Task: estimate the PBEsol result for the point defect Si_i in zinc blende aluminum arsenide (F-43m) (q = +2).
Answer: direction-independent on-site spring constant k of silicon 4.8 eV/Å²

Q: What does r2SCAN molecular dynamics give for one impact of a neutral 5 eV H atom on NH2- and NH-containing a-Si3N4 in a rearranged atomic configuration (normal incidence, impact parameters 1.12 Å to N (4.2 Å deep) and 0.41 Å to Si (5.2 Å deep), slab at 0 K, depth measured from the topmost host atom, positive inward) (remark: one trajectory, not a mean; a learned potential made the glass)?
A: The projectile depth position (t = 12.5 fs) is 2.89 Å, the projectile depth position (t = 14.6 fs) is 3.51 Å, the projectile depth position (t = 18.1 fs) is 4.22 Å, the projectile depth position (t = 23.1 fs) is 3.73 Å, the projectile depth position (t = 34.5 fs) is 1.89 Å and the projectile depth position (t = 46.3 fs) is -0.43 Å.

Task: estimate the HSE06//r2SCAN+rVV10 result for the reaction OH(surface) + HF(g) → F(surface) + H2O(g) on α-quartz SiO2(0001) with 9.7 geminal silanols per nm², after replacing 9.7 OH per nm² by F (1.44 nm² cell) (remark: not checked against measurements).
Answer: mean energy of reaction for building up this coverage from zero -0.23 eV and mean energy of reaction for raising the coverage from 6.3 per nm² to this value -0.24 eV

Task: estimate the r2SCAN+rVV10 result for the etch step (*Ge)2(*GeCl)SiCl + HCl(g) → (*Ge)(*GeCl)SiCl2 + *GeH (HCl breaking the Si-Ge back bond) on Cl/Si0.5Ge0.5(100)-(2×1) at a coverage of one Cl on each dimer atom (at the silicon atom that originally has one 2.04 Å Si-Cl bond and 2.38, 2.39 and 2.46 Å Si-Ge bonds, losing the 2.38 Å bond, 1.22 nm² per cell) (remark: its k-points omit Γ, so the gap may be too wide; one random arrangement of the alloy).
Answer: E_HOMO − E_vac of the slab before reaction -6.31 eV and slab LUMO energy vs. vacuum before the reaction step -4.82 eV

Q: What does r²SCAN give for the point defect Sr_Hf in monoclinic hafnium dioxide (P21/c) (net spin moment: 1 μB for charge +1, 0 μB for charge 0, metastable defect configuration for charge 0) (remark: this method missed its lab check)?
A: The (1+/0) level relative to the valence band maximum is 0.06 eV and the (1+/0) level's depth below the conduction band minimum is 4.53 eV.

Task: estimate the r2SCAN on PBEsol geometries result for the 1/2⟨111⟩ edge dislocation in Mo (Im-3m) (Burgers vector 1/2⟨111⟩, line along ⟨112⟩, glide plane (110), dipole array with cores 24 Å apart) (remark: not checked against measurements).
Answer: line energy of the dislocation, sum of core energy and elastic strain energy 1.681 eV/Å

Task: estimate the r2SCAN ΔSCF result for H_i-N_O in wurtzite zinc(II) oxide (P63mc) (charge 0, atom: N with 1 H at 1.03 Å and 4 Zn at 2.02 to 2.03 Å, part of the defect) (remark: such values missed their lab check).
Answer: N 1s BE shift referenced to the nitrogen-on-oxygen defect with charge -1 2.08 eV, N 1s initial-state CLS vs. N_O (q = -1) 1.54 eV and final-state contribution to the N 1s core-level shift relative to N on the O site in charge state -1 0.54 eV

Task: estimate the r2SCAN+rVV10 result for a free-standing (111) film of 5 cation layers cut from non-polar orthorhombic (Pbcn) Hf0.5Zr0.5O2 (indexed on a 4.9 × 5.7 × 5.2 Å cell, Hf and Zr in alternate planes, bare) (remark: not checked against measurements; it may have no barrier to the lower form; only metastable).
Answer: effective coordination number in cation layer 1, counted from the surface with the higher vacuum level 4.9, effective coordination number in cation layer 2, counted from the surface with the higher vacuum level 5.8, effective coordination number in cation layer 3, counted from the surface with the higher vacuum level 5.8, effective coordination number in cation layer 4, counted from the surface with the higher vacuum level 5.8 and effective coordination number in cation layer 5, counted from the surface with the higher vacuum level 4.9

Task: estimate the optB88-vdW//rev-vdW-DF2 result for the reaction SiCl2* → SiCl* + Cl* on Sc/Si-terminated ScSi(010) (axes c < a < b) (remark: not checked against measurements; the program warned about an electronic state; a bond is so stretched that an adsorbate may be little more than its pieces).
Answer: reaction energy relative to isolated adsorbed species, without coadsorbate interactions -1.20 eV

Q: What does LAK on r2SCAN geometries give for an O atom (bonded to 1 In and 3 Zn; 3.18 Å from the defect) at interstitial H (charge +1; as a hydroxyl; nearest metals Ga at 2.5 Å, Zn at 2.5 Å, Zn at 2.7 Å, Ga at 2.8 Å and Ga at 3.0 Å) in amorphous form of InGaZnO4 (remark: such values missed their lab check; a learned potential made the glass; includes a lasting rearrangement of the glass)?
A: The C_Q(¹⁷O) is -1.23 MHz.

Q: What does r2SCAN+rVV10 give for Si2Cl6 adsorbed on the clean Ru(0001) surface (undissociated, 0.99 molecules/nm²) (remark: at best metastable, as a reacted form is lower in r2SCAN+rVV10)?
A: The Bader charge on the adsorbate (net, positive for electron loss) is -0.10 e and the change in surface work function due to the adsorbate is -0.93 eV.

Q: What does optB88-vdW//rev-vdW-DF2 give for the elementary step SiH2Cl2* + * → SiHCl2* + H* on CoSi2(111) with Si termination (remark: the same calculation in rev-vdW-DF2 missed its lab check; the saddle is mainly another motion than the bond's breaking)?
A: The forward barrier E_a,fwd, referenced to the adsorbed reactant is 0.40 eV and the E_TS relative to the gas-phase reactant is -0.04 eV.